{"compound": "decomposition of surface-bound CH3C(O)2CHC(CH3)O to surface-bound CH3C(O)2CHC(CH2)O and hydrogen adatom on Rh(100)", "method": "optB88-vdW//rev-vdW-DF2", "remark": "the same calculation in rev-vdW-DF2 missed its lab check", "activation energy (Ea) relative to the adsorbed reactant state [eV]": 0.27}
{"compound": "*HfH(NH2)Cl → *Hf(NH2)Cl + *H on the Hf/N-terminated HfN(100) facet", "method": "RPBE//rev-vdW-DF2", "activation energy (Ea) relative to the adsorbed reactant state [eV]": 0.70}
{"compound": "the reaction CH3CH2OH* → CH2CH2OH* + H* on Ru(0001) precovered with 1.9 (MeCp) per nm²", "system": "1.59 nm² cell", "method": "RPBE//rev-vdW-DF2", "remark": "the reactant is unbound in this method, so this means little", "activation energy (Ea) relative to the adsorbed reactant state [eV]": 1.16}
{"compound": "the reaction Al(iPr-amd)Cl2* → AlCl2* + iPr-amd* on Al-terminated NiAl(100)", "system": "iPr-amd: N,N'-diisopropylacetamidinate", "method": "r2SCAN+rVV10//rev-vdW-DF2", "remark": "the same calculation in rev-vdW-DF2 missed its lab check; the barrier may be far too high, as the path may not begin at the reactant's lowest pose", "activation energy (Ea) relative to the adsorbed reactant state [eV]": 0.67, "transition-state energy referenced to the vapor-phase reactant [eV]": -2.19}